First-principles data

| crystal | space group | case | functional | remark | result |
|---|---|---|---|---|---|
| pristine (001) facet of m-HfO₂ | - | Cl atom (bonded to Ta; Cl-Ta 2.33 Å) of intact adsorbed TaCl5, adsorbed at an areal density of 0.95/nm² | PBEsol ΔSCF on r²SCAN+rVV10 geometries | its lab check passed, but had no case like this; the surface is metastable, as it has a lower form; at best metastable, as a reacted form is lower | Cl 2p3/2 BE (vs. E_vac of the adsorbate-free surface, one-point calibration to experiment) 204.85 eV |
| bare zinc-blende ZnS(110) | - | Si atom (in Cl3Si; bonded to 3 Cl, and to S of the surface) of reacted SiCl4 (split into Cl3Si (on S and Zn) and Cl (on Zn)), adsorbed at an areal density of 0.82/nm² | PBEsol ΔSCF on r²SCAN+rVV10 geometries | its lab check passed, but had no case like this; other products may be lower | Si 2p3/2 BE (vs. E_vac of the adsorbate-free surface, one-point calibration to experiment) 107.87 eV |
| HZO | Pc, #7 | Hᵢ-W_Hf, spin magnetic moments of 0 and 1 μB in charge states +3 and +2, respectively | DD-r²SCAN | the pair isn't bound at some charges; the host also self-traps holes; such values missed their lab check | luminescence band width at 0 K for capture of a hole by the defect with charge +2 0.53 eV |
| gas-phase ligand exchange Nb((CH3)3CN)(N(CH3)2)3 + SiH2I2 → Nb((CH3)3CN)(N(CH3)2)2I + SiH2IN(CH3)2 | - | - | ωB97M-V//ωB97X-D3(BJ) | not checked against measurements | ΔH_rxn at 298 K -95.2 kJ mol⁻¹; Gibbs free energy of the products relative to the reactants at 100 °C and 1 bar -99.6 kJ mol⁻¹; Gibbs free energy of the products relative to the reactants at 200 °C and 1 bar -100.2 kJ mol⁻¹; Gibbs free energy of the products relative to the reactants at 300 °C and 1 bar -100.7 kJ mol⁻¹; Gibbs free energy of the products relative to the reactants at 400 °C and 1 bar -101.1 kJ mol⁻¹ |
| R3m-phase InGaZnO₄ doped on the Zn site at Re/(Re + Zn) = 11.1 at.% (1.4×10²¹ Re atoms/cm³) | - | structure with Ga and Zn occupying different layers, periodically repeated neutral dopant, undoped r2SCAN lattice parameters, site symmetry 1, scalar-relativistic | HSE06 on r²SCAN geometries | not checked against measurements; another form is close in energy, and other methods may prefer it; unreliable, as the coarse k-mesh may polarize the carriers falsely | valence band edge spin splitting (minority minus majority) 0.049 eV; conduction-band-edge spin splitting ΔEc (minority − majority) -0.197 eV |
| OH-terminated α-cristobalite SiO₂(101), 4.9 single SiOH/nm² | - | reaction O-Fe(C5H5)* + H2S → O-Fe(SH)* + CpH (co-reactant's ligand exchange; following O-H* + FeCp2 → O-Fe(C5H5)* + CpH; the grafted Fe is bonded to one O and one OH of the surface), surface cell area 1.63 nm² | r²SCAN+rVV10 | - | ZPE correction to the activation barrier, relative to the adsorbed state -0.10 eV; zero-point energy correction to the transition-state energy relative to the separated reactants -0.02 eV; ZPE correction to the adsorption energy of the unreacted adsorbed state 0.08 eV; ZPE contribution to the overall reaction energy, with reactants and products both at infinite separation 0.08 eV |
| transition state 2 for oxidative attack of aqueous ClO⁻ on the Si-Ge bond of the SiGe model cluster SiH(GeH₃)₂-GeH₃ | - | 3 further explicit waters, etchant at 1 mol/L, multistep oxidation; at this point: Ge-O forms, Si-Ge breaks and O-Cl breaks | ωB97M-V/SMD//B3LYP-D4 | - | Wiberg bond index of the Si–Ge bond to the leaving group 0.79; intrinsic atomic orbital (IAO) charge on the Si center 0.48 e; IAO charge on the leaving Ge 0.18 e |
| TiN(001)/monoclinic HfO₂(010)/TiN(001) capacitor | - | N atom (bonded to 5 Ti at 2.10 to 2.18 Å and 1 Hf at 2.17 Å; 3.0 Å from the defect's centre; in the electrode's outer plane) at an N vacancy (in the electrode's outer plane) in a stack | PBEsol ΔSCF on r²SCAN geometries | atoms' shifts narrowly missed their lab check; one small model of the interface; the stack has a lower, rebuilt form | ΔBE (N 1s, same atom, with defect minus without) 0.20 eV; N 1s chemical shift due to initial-state effects, relative to the same atom in the defect-free system 0.15 eV; core-hole screening contribution to the N 1s shift with respect to the same atom in the absence of the defect 0.05 eV |
| SiO₂-on-silicon system with (001) substrate orientation | - | Si atom (bonded to 1 H at 1.45 Å and 3 O at 1.62 to 1.65 Å; bonded to the added H; 1.9 Å into the amorphous SiO2 from the interface) at a regular Si-Si bond with added 2 H (charge 0; 1.2 Å into the amorphous SiO2 from the interface) in a stack | HSE06 ΔSCF | atoms' shifts narrowly missed their lab check; one small model of the interface; the frozen core made Si's shifts 12% too large in test molecules | ΔBE (Si 2p, same atom, with defect minus without) 0.37 eV |
| ScF₃(100) (5-fold-coordinated site) | - | reaction Sc* + 3 F* + 2 CF3COOH(g) → Sc vacancy + ScF(CF3COO)2(g) + 2 HF(g) at a top Sc atom (originally bonded to 5 F), surface unit cell of 1.62 nm² | HSE06-D3(BJ)//r²SCAN+rVV10 | r2SCAN+rVV10 missed its lab check on which materials etch; includes a rearrangement of the surface; the vacancy's form may be peculiar to r2SCAN+rVV10 | total reaction energy per atom removed 5.37 eV |
| single V adatom on monolayer MoTe₂ | - | - | transition-state theory on rev-vdW-DF2 with r²SCAN+rVV10's prefactor | the same calculation in r2SCAN+rVV10 missed its lab check on barriers; a closer site of lower spin may have been missed | jump rate per path along the easiest diffusion direction at 25 °C 20000 s⁻¹; jump rate per path along the easiest diffusion direction at 100 °C 1.1e+06 s⁻¹; jump rate per path along the easiest diffusion direction at 250 °C 1.1e+08 s⁻¹; jump rate per path along the easiest diffusion direction at 400 °C 1.5e+09 s⁻¹ |
| the reaction NH3* → NH2* + H* on Ir(211) precovered with 1.6 acac per nm² | - | 1.82 nm² cell, acac: acetylacetonate | optB88-vdW//rev-vdW-DF2 | the same calculation in rev-vdW-DF2 missed its lab check on clean surfaces' barriers; the layer has a lower arrangement that the search missed; counts from the reactant's rearranged layer; the search may have missed a lower arrangement of the layer | Ea,rev (from separately adsorbed products) 1.58 eV |
| Si(CH₂CH₃)(CH₃)₃ + Zn(C₂H₅)₂ → Si(CH₂CH₃)₂(CH₃)₂ + Zn(C₂H₅)(CH₃) (gas-phase ligand exchange) | - | - | ωB97M-V//ωB97X-D3(BJ) | - | κ_Eckart (highest TS, 100 °C) 1; κ_Eckart (highest TS, 200 °C) 1; κ_Eckart (highest TS, 300 °C) 1; κ_Eckart (highest TS, 400 °C) 1 |
| gaseous Ni(OH)(dmamp) | - | name: (1-dimethylamino-2-methyl-2-propoxo)(hydroxo)nickel | ωB97X-D3(BJ) | - | Hirshfeld atomic charge of Ni 0.36 e; Hirshfeld (stockholder) charge of coordinated OH -0.30 e; Hirshfeld charge on the 1-dimethylamino-2-methyl-2-propoxo ligand -0.05 e; Hirshfeld spin density on Ni 1.64; Hirshfeld spin density on the hydroxide ligand 0.11; Hirshfeld spin population on the 1-dimethylamino-2-methyl-2-propoxo ligand 0.25 |
| the reaction HCOOH* → HCO* + OH* on Mo(321) precovered with 10.8 F per nm² | - | 1.11 nm² cell | harmonic transition-state theory on RPBE//rev-vdW-DF2 | the layer rearranges into a higher form than its reference, and a lower one may exist | log10(k_rev/s⁻¹) at 300 °C, per site at unit coverages 0.2 |
| gaseous NiH(dmap) | - | name: (1-dimethylamino-2-propoxo)hydridonickel | binary-encounter-Bethe (BEB) theory on G0W0 levels//ωB97X-D3(BJ) | not checked against measurements | electron-impact total ionization cross section (TICS) at 10 eV 0.199 Å²; electron-impact total ionization cross section (TICS) at 12 eV 0.932 Å²; electron-impact total ionization cross section (TICS) at 15 eV 2.68 Å²; electron-impact total ionization cross section (TICS) at 20 eV 6.82 Å²; electron-impact total ionization cross section (TICS) at 30 eV 13.4 Å²; electron-impact total ionization cross section (TICS) at 50 eV 19.5 Å² |
| hydrogen interstitial (H_i) in a-In-W-Zn-O with In:W:Zn = 3:1:2 | - | - | DD-PBE0 | a learned potential made the glass; not checked against measurements; in r2SCAN it would probably ionise first at some sites | σ(Ea,min) over sites for a single metal-to-metal H hop, q = -1 0.34 eV |
| Cd-substituted GaSb (F-43m, Ga-site dopant fraction 6.25%, dopant concentration 1.1×10²¹ cm⁻³) | - | non-SOC calculation, ordered array of charge-neutral dopants, undoped r2SCAN+rVV10 cell parameters | LAK on r²SCAN geometries | the same calculation in HSE06 missed its lab check | calculated hole-induced band gap change in the pristine host (jellium model, equal carrier density) -0.010 eV; upward shift of the absorption onset energy (pristine host, same hole density, uniform neutralising background) 0.694 eV; m*_opt (undoped host + jellium, same hole concentration) 0.356 m_e; unscreened plasma frequency ħω_p (undoped host, same hole density, compensating jellium) 2.06 eV |
| splitting of adsorbed AlH(CH₃)₂ into adsorbed Al(CH₃)₂ and one hydrogen adatom on Al-terminated RuAl(100) with aluminum predeposited at an areal density of 14.9 atoms/nm² | - | 1.07 nm² surface supercell | rev-vdW-DF2 | this method puts whole depositions too far uphill; the layer is metastable | reaction energy with each species adsorbed separately 0.12 eV |
| bare Cu(111) | - | C atom (bonded to 3 H and Cl) of intact adsorbed CH3Cl, coverage 1.14 per nm² | PBEsol ΔSCF on r²SCAN+rVV10 geometries | not checked against measurements | ΔBE(C 1s) vs. C bonded to 3 H and Cl in CH₃Cl(g) (adsorbate-free surface work function added) -1.93 eV |
| N on O's site near the interface of amorphous Al2O3 on amorphous InGa3Zn2O8 | - | 1.8 Å into the amorphous Al2O3 from interface 1, at a site bonded to 2 Al + 1 Ga | HISS | one site in one model; a metastable level in HSE06; includes a wider rearrangement of the stack; the same calculation in HSE06 missed its lab check | (+2/0) charge transition level above the a-InGa₃Zn₂O₈ VBM 2.43 eV |
| amorphous In-Ga-Zn-O (In:Ga:Zn = 3:1:1) | - | In atom (bonded to 6 O at 2.11 to 2.36 Å), undefected host, quenched structure no. 5 | LAK on r²SCAN geometries | such values missed their lab check, which had only other elements; a learned potential made the glass; the sign means little, as η is near 1 | nuclear quadrupole interaction constant C_Q(¹¹⁵In) 157 MHz |
| gallium nitride | - | V_N-In_Ga, charge +2, spin 1/2, about Cs symmetry, nucleus: Ga with 3 N at 1.88 to 1.89 Å, 3.32 Å from the atom with the most spin, mean of 2 alike | r²SCAN on HSE06 geometries | rough, as it's sensitive to the k-mesh; the isotropic part lacks core polarization; in a test radical the isotropic part was over 25% off the all-electron value | ⁶⁹Ga isotropic hyperfine coupling -12.4 MHz; Ga-69 dipolar hyperfine constant A_dip (A∥ = A_iso + 2A_dip) 19.8 MHz |
| cubic yttrium oxide | - | Oᵢ-Hf_Y, charge -1, C1 symmetry, atom: the defect's O, with 1 Hf, 3 Y and 6 O as neighbours | r²SCAN | - | highest single-atom vibrational wavenumber with all other atoms frozen 564 1/cm; middle principal Einstein frequency of the atom with the rest of the lattice held fixed 503 1/cm; Einstein-oscillator wavenumber ν̃_E for one atom vibrating along its axis of smallest force constant in an otherwise rigid lattice 421 1/cm |
| molybdenum cluster (n = 5) on a bare monoclinic-phase WO₃(001) substrate | - | best structure from the search, no reaction with the substrate | r²SCAN+rVV10 | this method missed its lab check; includes a change of depth between the clusters; rests on an intact structure that is metastable against reacting with the surface | binding energy relative to separate adsorbed clusters of 3 and 2 atoms (positive if bound) 0.22 eV |
| shorted capacitor of wurtzite Al0.67Sc0.33N (0001) on Pt(111) and under Ti(0001) | - | 8 cation planes thick, ordered alloy with zigzag chains of the rarer cation, fcc Pt and hcp Ti strained to fit the film, single domain, polarized toward the top interface | r²SCAN+rVV10 | the same calculation in HSE06 missed its lab check; an electrode reconstructed; an interface reacted | electron barrier height for polarization directed away from the interface 1.50 eV; electron barrier Φe at the interface with positive bound polarization charge 0.88 eV; p-type Schottky barrier with polarisation pointing away from the interface 1.47 eV; p-type Schottky barrier with polarisation pointing towards the interface 2.10 eV |
| O vacancy close to the GaN(0001)/Al₂SiO₅ interface | - | 2.6 Å deep in a-Al₂SiO₅ on Ga-face GaN (0001), interface 1, 2 Si neighbours | r²SCAN | one site in one model; shallow levels aren't counted; a nearby site is lower; a lower state of another sort isn't counted; includes a wider rearrangement of the stack; a lower structure may be missing | charge state with minimum formation energy at the GaN VBM 2 e; q(EF = E_CBM), GaN 0.00 e |
| gaseous Mo(CO)5(py) | - | name: pentacarbonyl(pyridine)molybdenum | G0W0@ωB97X-D3(BJ)//ωB97X-D3(BJ) | not checked against measurements | EB of occupied level 13 (numbered from the HOMO, degenerate levels grouped) 15.3 eV; EB of occupied level 14 (numbered from the HOMO, degenerate levels grouped) 15.4 eV; EB of occupied level 15 (numbered from the HOMO, degenerate levels grouped) 15.7 eV; EB of occupied level 16 (numbered from the HOMO, degenerate levels grouped) 15.8 eV; EB of occupied level 17 (numbered from the HOMO, degenerate levels grouped) 17.0 eV; EB of occupied level 18 (numbered from the HOMO, degenerate levels grouped) 17.1 eV |
| O vacancy near the interface of amorphous HfO₂ on single-layer WS₂ | - | 3.2 Å into the amorphous HfO2 from interface 1, total charge 0, reaction: among the atoms of the O vacancy + H2, a step that breaks Hf-H and forms Hf-H | RPBE | one path at one site in one model; not checked against measurements | ΔEFS vs. neutral site + H₂(g) -1.17 eV |
| bare W(110) surface | - | band of the bend of CH bonded to two C and Ru (mixed with the C-C stretch of CH bonded to two C and Ru; the 4th highest in wavenumber of 6 such; 2 modes per cell) at the reacting site after the step RuCp2 → Ru(C5H5)* + C5H5*, 1.1 nm² supercell | r²SCAN+rVV10 | such values missed their lab check in r2SCAN+rVV10; the product may have lower forms | harmonic vibrational frequency (intensity-weighted average) 1020 1/cm; harmonic band position after H → D exchange 779 1/cm |
| amorphous In-Ga-Zn-O (In:Ga:Zn = 5:1:6) | - | O atom (bonded to 1 In and 3 Zn; 3.09 Å from the defect) at an O vacancy (charge 0; the missing O was bonded to 1 In, 1 Ga and 2 Zn; nearest metals Ga at 1.4 Å, Zn at 1.6 Å, Zn at 1.7 Å, In at 2.7 Å and Zn at 3.3 Å) | r²SCAN | such values missed their lab check; a learned potential made the glass | C_Q(¹⁷O) -1.78 MHz; electric-field-gradient (EFG) asymmetry η 0.62 |
| Sc(N(CH3)2)3 adsorbed on Al/Sc-terminated Al3Sc(111) precovered with 3.4 CH3CH(CH2)CH3 per nm² | - | 2.03 nm² surface supercell | rev-vdW-DF2 | this method missed its lab check on clean surfaces; it binds differently on the clean surface | ΔE_ads relative to the clean surface (positive = weaker adsorption) 1.95 eV |